Computed values

Within PBEsol, FeCo3 (Cmmm) (+2.25% uniaxial strain along [001], other dimensions held) is found to have a N(E) within ~0.2 eV of EF of 1.056 states/eV per atom, an average Fermi velocity of 2.971 10⁵ m/s, a spin polarisation of the electronic states near the Fermi level of -63.29 %, a maximum spin magnetic moment on a single atom of 2.484 μ_B, an energy difference ΔE with respect to the unstrained lattice of 5.822 meV atom⁻¹ and a uniaxial stress σ (positive in tension) of 8.137 GPa.
Within PBEsol, Sn₂Mg₅O₇ (C2/m) is found to have a me* of 0.39 mₑ.
VTiSSe3 (Pm) was studied in PBE, where its calculated band gap equals 0.00 eV.
ordered Ge₀.₅Si₂.₅N₄ (Pm) (-3% isotropic strain within the (010) plane) was studied in rev-vdW-DF2, where its hole conductivity effective mass (directional harmonic mean) equals 0.976 mₑ.